Computed values

compound  space group  method  result
tetragonal CuHgPCl  I4₁/amd  r²SCAN+rVV10  density ρ 5.46 g/cc; energy relative to competing phases 143 meV atom⁻¹; cohesive energy 2.73 eV atom⁻¹
orthorhombic TaMn₇Ni₈As₈  Pmm2  r²SCAN  density ρ 7.56 g/cc; energy relative to competing phases 9 meV atom⁻¹; cohesive energy 4.20 eV atom⁻¹; density of states at the Fermi level 0.23 per eV per atom
monoclinic BiAuO(SO₄)  C2/c  r²SCAN+rVV10  density ρ 6.75 g/cc; energy relative to competing phases 128 meV atom⁻¹; cohesive energy 4.10 eV atom⁻¹
monoclinic HfMo₂O₅  C2/c  r²SCAN+rVV10  density ρ 8.31 g/cc; energy relative to competing phases 55 meV atom⁻¹; cohesive energy 6.72 eV atom⁻¹; density of states at the Fermi level 0.05 per eV per atom